Computed values

[r²SCAN] LaAsO (P2_1/m), (100) slab, La termination above O: Δz of surface La (positive away from the slab center) = -0.18 angstrom
[r²SCAN with HSE06 band edges] ordered GaAs0.875P0.125 (F-43m), C(As) center, site 4a at 0 0 0: E(1-/0) - E_VBM = 0.03 eV, E_CBM - E(1-/0) = 1.46 eV
[PBE0] α-quartz SiO2 (P3221), S on O's site next to S on O's site: Eb (positive = bound) for S(O)^1+ + S(O)^1+ ⇌ (S(O)–S(O))^2+ = 0.78 eV, Eb (positive = bound) for S(O)^0 + S(O)^1+ ⇌ (S(O)–S(O))^1+ = 0.75 eV, Eb (positive = bound) for S(O)^0 + S(O)^0 ⇌ (S(O)–S(O))^0 = 0.05 eV
[r²SCAN] holmium tungsten boride HoWB4 (Pbam), Va(B)^0 center, site 4h at 0.11 0.55 0.5, B-rich: formation enthalpy = 2.83 eV